DFT results

pristine (-111) facet of m-HfO2, Ge atom (in Cl3Ge; bonded to 3 Cl, and to O of the surface) of reacted GeCl4 (split into Cl3Ge (on Hf and O) and Cl (on Hf)), adsorbate coverage of 0.76 per nm² by PBEsol ΔSCF on r2SCAN+rVV10 geometries (remark: not checked against measurements; a 3p hole stands in for the 3d one; other products may be lower; less sure, as electrons probably drifted into a level that the hole pulls down) -> shift in Ge 3d5/2 core ionisation energy relative to germanium attached to 4 Cl in GeCl4 gas -1.20 eV
bare wurtzite ZnO(10-10), Ge atom (in GeH3; bonded to 3 H, and to O of the surface) of reacted GeH4 (split into GeH3 (on O) and H (on Zn)), coverage 0.75 per nm² by HSE06 ΔSCF on r2SCAN+rVV10 geometries (remark: not checked against measurements; a 3p hole stands in for the 3d one; other products may be lower) -> shift in Ge 3d5/2 core ionisation energy relative to germanium attached to 4 H in GeH4 gas -0.24 eV